Simulation summary

the aqueous conversion of [Al(C6H6O7)(H2O)3]⁺ (octahedral, singlet, ligand bound by 1 alcohol OH and 2 carboxyl O, protonated at carboxyl O and coordinated alcohol O) to [Al(C6H6O7)(H2O)4]⁺ (octahedral, singlet, ligand bound by 1 alcohol O and 1 carboxyl O, protonated at carboxyl O ×2), balanced by liquid water; ligand, in any protonation state: citrate
functional: PBE0-D3(BJ)/SMD//B3LYP-D4 with no outer waters
remark: not checked against measurements
standard Gibbs energy change (ΔG°, 25 °C): 15.9 kJ mol⁻¹

aqueous conversion of [TeO2F(OH)3]²⁻ (octahedral, singlet) to [TeO3F(OH)]²⁻ (trigonal bipyramidal, singlet), any H2O consumed or released counted as liquid water
functional: LC-ωPBE-D3(BJ)/SMD//B3LYP-D4 with no outer waters
remark: not checked against measurements
standard Gibbs energy change (ΔG°, 25 °C): 0.3 kJ mol⁻¹